- V3Mo5 (P4/mmm), (001) biaxial strain, ε = -1.5%: DFT (LDA) density of states within about 0.2 eV of the Fermi level 0.569 states/eV per atom
- ScZrTaO6 (P42nm): DFT-HSE06 volume 12.1 Å³/atom